[r2SCAN+rVV10 and r2SCAN] Ba3OS2 (space group P-3m1): frequency of the most intense IR-active phonon = 111 cm^-1, intensity of the strongest infrared line = 1664 km/mol, total infrared intensity = 3083 km/mol, highest polar longitudinal optical phonon frequency = 331 cm^-1
[r2SCAN] Ag2CdS3SiTe (space group Cm): frequency of the most intense IR-active phonon = 463 cm^-1, intensity of the strongest infrared line = 666 km/mol, total infrared intensity = 2461 km/mol, highest polar longitudinal optical phonon frequency = 523 cm^-1
[r2SCAN] ZrMo2O8 (space group Pmn21): frequency of the most intense IR-active phonon = 723 cm^-1, intensity of the strongest infrared line = 3311 km/mol, total infrared intensity = 15905 km/mol, highest polar longitudinal optical phonon frequency = 1017 cm^-1
[r2SCAN+rVV10 and r2SCAN] BiLaSe3 (space group P2_1/m): frequency of the most intense IR-active phonon = 84 cm^-1, intensity of the strongest infrared line = 437 km/mol, total infrared intensity = 2232 km/mol, highest polar longitudinal optical phonon frequency = 223 cm^-1
[r2SCAN] Ba4Nb2TeO12 (space group R3m): frequency of the most intense IR-active phonon = 213 cm^-1, intensity of the strongest infrared line = 3434 km/mol, total infrared intensity = 19852 km/mol, highest polar longitudinal optical phonon frequency = 863 cm^-1
[r2SCAN+rVV10 and r2SCAN] AsAuBaSr (space group F-43m): frequency of the most intense IR-active phonon = 115 cm^-1, intensity of the strongest infrared line = 1167 km/mol, total infrared intensity = 1288 km/mol, highest polar longitudinal optical phonon frequency = 156 cm^-1
[r2SCAN] Mg3Nb2O8 (space group C2/m): frequency of the most intense IR-active phonon = 642 cm^-1, intensity of the strongest infrared line = 1913 km/mol, total infrared intensity = 9859 km/mol, highest polar longitudinal optical phonon frequency = 881 cm^-1
[r2SCAN and HSE06] Cu2GaLaO7Sr2 (space group Ima2): frequency of the most intense IR-active phonon = 327 cm^-1, intensity of the strongest infrared line = 1082 km/mol, total infrared intensity = 8370 km/mol, highest polar longitudinal optical phonon frequency = 720 cm^-1
[r2SCAN and PBEsol+U] Gd6IrO12 (space group R-3): frequency of the most intense IR-active phonon = 327 cm^-1, intensity of the strongest infrared line = 4916 km/mol, total infrared intensity = 19987 km/mol, highest polar longitudinal optical phonon frequency = 628 cm^-1
[r2SCAN] O5SSb (space group P-1): frequency of the most intense IR-active phonon = 1146 cm^-1, intensity of the strongest infrared line = 1631 km/mol, total infrared intensity = 7292 km/mol, highest polar longitudinal optical phonon frequency = 1262 cm^-1
[r2SCAN] paradamite (AsHO5Zn2): frequency of the most intense IR-active phonon = 790 cm^-1, intensity of the strongest infrared line = 631 km/mol, total infrared intensity = 4586 km/mol, highest polar longitudinal optical phonon frequency = 3602 cm^-1
[r2SCAN] La3O3Sb (space group C2/m): frequency of the most intense IR-active phonon = 286 cm^-1, intensity of the strongest infrared line = 2053 km/mol, total infrared intensity = 7744 km/mol, highest polar longitudinal optical phonon frequency = 520 cm^-1
[r2SCAN] Ge3O4 (space group P4_2/mbc): frequency of the most intense IR-active phonon = 450 cm^-1, intensity of the strongest infrared line = 2018 km/mol, total infrared intensity = 6237 km/mol, highest polar longitudinal optical phonon frequency = 680 cm^-1
[r2SCAN+U and HSE06] double perovskite Ca2CrO6Sb: frequency of the most intense IR-active phonon = 630 cm^-1, intensity of the strongest infrared line = 1005 km/mol, total infrared intensity = 8435 km/mol, highest polar longitudinal optical phonon frequency = 766 cm^-1
[r2SCAN+rVV10 and r2SCAN] Au2BaGeS2Se2 (space group C2): frequency of the most intense IR-active phonon = 346 cm^-1, intensity of the strongest infrared line = 284 km/mol, total infrared intensity = 1249 km/mol, highest polar longitudinal optical phonon frequency = 379 cm^-1
[r2SCAN+rVV10 and r2SCAN] KP (space group P2_12_12_1): frequency of the most intense IR-active phonon = 161 cm^-1, intensity of the strongest infrared line = 45.0 km/mol, total infrared intensity = 225 km/mol, highest polar longitudinal optical phonon frequency = 374 cm^-1
[r2SCAN] InO8P2Y (space group I-4m2): frequency of the most intense IR-active phonon = 974 cm^-1, intensity of the strongest infrared line = 4143 km/mol, total infrared intensity = 9433 km/mol, highest polar longitudinal optical phonon frequency = 1186 cm^-1
[r2SCAN] F3La (space group P6_3cm): frequency of the most intense IR-active phonon = 226 cm^-1, intensity of the strongest infrared line = 300 km/mol, total infrared intensity = 1316 km/mol, highest polar longitudinal optical phonon frequency = 453 cm^-1
[r2SCAN] GaP3O9 (space group Cc): frequency of the most intense IR-active phonon = 1106 cm^-1, intensity of the strongest infrared line = 1662 km/mol, total infrared intensity = 10879 km/mol, highest polar longitudinal optical phonon frequency = 1342 cm^-1
[r2SCAN] K3ScSi2O7 (space group P63/mmc): frequency of the most intense IR-active phonon = 920 cm^-1, intensity of the strongest infrared line = 4252 km/mol, total infrared intensity = 9928 km/mol, highest polar longitudinal optical phonon frequency = 1091 cm^-1
[r2SCAN+rVV10 and r2SCAN] Ba2AuAs (space group Fm-3m): frequency of the most intense IR-active phonon = 108 cm^-1, intensity of the strongest infrared line = 1191 km/mol, total infrared intensity = 1198 km/mol, highest polar longitudinal optical phonon frequency = 148 cm^-1
[r2SCAN+rVV10 and r2SCAN] Mo2Te6W (space group P-6m2): frequency of the most intense IR-active phonon = 238 cm^-1, intensity of the strongest infrared line = 545 km/mol, total infrared intensity = 702 km/mol, highest polar longitudinal optical phonon frequency = 293 cm^-1
[r2SCAN+rVV10 and r2SCAN] In2S4Sr (space group Cccm): frequency of the most intense IR-active phonon = 229 cm^-1, intensity of the strongest infrared line = 426 km/mol, total infrared intensity = 2247 km/mol, highest polar longitudinal optical phonon frequency = 353 cm^-1
[r2SCAN+U and HSE06] BiMn2O5 (space group Pbam): frequency of the most intense IR-active phonon = 399 cm^-1, intensity of the strongest infrared line = 1804 km/mol, total infrared intensity = 8355 km/mol, highest polar longitudinal optical phonon frequency = 705 cm^-1
[r2SCAN] huntite-type Al3B4O12Tb: frequency of the most intense IR-active phonon = 1256 cm^-1, intensity of the strongest infrared line = 4903 km/mol, total infrared intensity = 17855 km/mol, highest polar longitudinal optical phonon frequency = 1469 cm^-1
[r2SCAN+U and HSE06] MnNbO3 (space group P-1): frequency of the most intense IR-active phonon = 478 cm^-1, intensity of the strongest infrared line = 1183 km/mol, total infrared intensity = 4689 km/mol, highest polar longitudinal optical phonon frequency = 757 cm^-1
[r2SCAN] Al3BC3 (space group P6_3/mmc): frequency of the most intense IR-active phonon = 1569 cm^-1, intensity of the strongest infrared line = 3156 km/mol, total infrared intensity = 10512 km/mol, highest polar longitudinal optical phonon frequency = 1658 cm^-1
[r2SCAN+rVV10 and r2SCAN] AsSe2 (space group C2): frequency of the most intense IR-active phonon = 212 cm^-1, intensity of the strongest infrared line = 138 km/mol, total infrared intensity = 426 km/mol, highest polar longitudinal optical phonon frequency = 279 cm^-1
[r2SCAN+rVV10 and r2SCAN] Mo2SSe3 (space group P3m1): frequency of the most intense IR-active phonon = 290 cm^-1, intensity of the strongest infrared line = 89.7 km/mol, total infrared intensity = 164 km/mol, highest polar longitudinal optical phonon frequency = 438 cm^-1
[r2SCAN+U and HSE06] F6NiSnZn (space group P312): frequency of the most intense IR-active phonon = 339 cm^-1, intensity of the strongest infrared line = 799 km/mol, total infrared intensity = 2779 km/mol, highest polar longitudinal optical phonon frequency = 470 cm^-1
[r2SCAN+rVV10 and r2SCAN] AuInTe2 (space group I-42m): frequency of the most intense IR-active phonon = 145 cm^-1, intensity of the strongest infrared line = 191 km/mol, total infrared intensity = 307 km/mol, highest polar longitudinal optical phonon frequency = 195 cm^-1
[r2SCAN+rVV10 and r2SCAN] MgTe (space group Fm-3m): frequency of the most intense IR-active phonon = 152 cm^-1, intensity of the strongest infrared line = 1006 km/mol, total infrared intensity = 1006 km/mol, highest polar longitudinal optical phonon frequency = 258 cm^-1 [experiment: MgTe (phase not stated): zone-centre LO phonon 292 cm⁻¹ (300 K, Raman spectroscopy)]